With MACE-MPA-0+D3(BJ) (machine-learned potential), we obtain for CaAgSeCl (R3̄m) a bulk modulus of 38 GPa.
Calculations on AgTi₄ (I4/mmm) with EAM (force field) yield a bulk modulus of 98 GPa.
Calculations on HfPdTe₄ (P3̄m1) with PET-OMat-S (machine-learned potential) yield a bulk modulus of 23 GPa.
With MACE-MPA-0 (machine-learned potential), we obtain for Pt5Sn2 (P4/mmm) a bulk modulus of 158 GPa.
Calculations on SrIrGe₂ (R3̄m) with HSE12s yield a bulk modulus of 87 GPa.
With GFN1-xTB (tight binding), we obtain for Al₃GaP₂AsSb (Pmm2) a bulk modulus of 70 GPa.
Calculations on TaMoCo₄ (F4̄3m) with DFT-PBEsol yield a bulk modulus of 287 GPa.
Calculations on Bi₂Sb₄O₈S (P1̄) with DFT-r2SCAN yield a bulk modulus of 15 GPa.
Calculations on MgSr₂Zn (P4/mmm) with DFT-HSE06 yield a bulk modulus of 22 GPa.
With PET-OMAD-S (machine-learned potential), we obtain for W₂V₂Si₃Ge (Pm) a bulk modulus of 192 GPa.
Calculations on Sr₂CaO₃ (P3̄m1) with DFT-PBEsol yield a bulk modulus of 100 GPa.
With DFT-PBEsol, we obtain for SrNiSn₂Si (I4mm) a bulk modulus of 75 GPa.
With DFT-PBEsol, we obtain for Mg4Mn4Sn2SiGe (Imm2) a bulk modulus of 80 GPa.
With MACE-MPA-0 (machine-learned potential), we obtain for CdScGaSe₂Te₂ (C2) a bulk modulus of 23 GPa.
With PET-MAD-S 1.6 (machine-learned potential), we obtain for CsLaTe₂ (P6₃/mmc) a bulk modulus of 24 GPa.
Calculations on LiZrPtIn (F4̄3m) with AM05 yield a bulk modulus of 134 GPa.